Simulation summary

Crystal  Space group  System  Theory  Remark  Result
Sc2InYN4  R-3m  -  PET-OMAD-S (machine-learned potential)  -  volume per atom 12.3 Å^3/atom
Y2Au2Zn  Cmmm  -  HSE06  -  volume per atom 22.8 Å^3/atom
h-BN  P63/mmc  under uniaxial strain of +3.6% in the [1-100] direction, other dimensions fixed  rev-vdW-DF2  -  ΔE vs. the undeformed cell 29.81 meV/atom; applied uniaxial stress (σ > 0 for tension) 28.96 GPa
Mg2CoO3  P-3m1  -  rigid-ion Morse (force field)  -  volume per atom 9.5 Å^3/atom
Bi3SbO4F4  Cm  -  RS-DDH  -  calculated electronic band gap 4.72 eV
YAg2GaS4  I-4  -  HSE12s  -  calculated electronic band gap 2.88 eV
In4Se3S2  C2/m  -  PBEsol  -  density of states within about 0.2 eV of the Fermi energy 0.248 states/eV per atom; polycrystalline shear modulus in the Voigt-Reuss-Hill approximation 24.99 GPa; Young's modulus E in the Hill approximation 63.69 GPa; Poisson's ratio (Voigt–Reuss–Hill average) 0.274; polycrystalline longitudinal sound velocity 3.724 km/s; transverse elastic wave velocity in the polycrystal 2.078 km/s
SrPt2  Fd-3m  -  HSE12s  -  density of states within about 0.2 eV of the Fermi energy 0.509 states/eV per atom
Mg2Ge2PAs3  C2  -  PBEsol  -  average electron effective mass 0.09 m_e
Ba2TiOS3  Immm  on the lattice of Ba2HfOS3  HSE06  -  calculated electronic band gap 1.81 eV
TiMoSi4  P4/mmm  -  SCAN+rVV10  -  formation energy -0.42 eV per atom
CaZnOS  P63mc  uniaxially strained by +0.75% along [11-20]  r2SCAN  without LO-TO splitting  maximum zone-center phonon frequency (no LO-TO splitting) 619 cm⁻¹